First-principles data

hexagonal Al2Pd3Sr (10-11) surface in P6/mmm, outermost layer Al, subsurface Pd by r2SCAN -> work function Φ 4.2 eV
AgIn3As2Se2 in P-4m2, (101) surface, ending in As over In, As and In by r2SCAN+rVV10 -> work function Φ 5.8 eV